Simulation summary

We ran optB88-vdW//rev-vdW-DF2 on H loss from SiH2I2* to give SiHI2* and H* on the Si-terminated (111) facet of CoSi2 already carrying 5.4 Co adatoms per nm² (surface cell area 1.12 nm²) (remark: the same calculation in rev-vdW-DF2 missed its lab check on clean surfaces' barriers; no saddle was found on the path) and found that its peak energy of the proposed pathway relative to the adsorbed products at infinite separation is 0.53 eV and its top of the proposed energy profile, with the gas-phase reactant as the zero of energy is -2.72 eV.

We ran RPBE//rev-vdW-DF2 on O3* → O2* + O* on Ru(10-15) precovered with 8.9 O/nm² (surface cell area 1.35 nm²) (remark: the layer rearranges into a higher form than its reference, and a lower one may exist; the search may have missed a lower arrangement of the layer; the barrier may be far too high, as the top wasn't joined to the reactant; no saddle, as the path falls straight to the products) and found that its peak energy of the proposed pathway relative to the adsorbed products at infinite separation is 2.32 eV.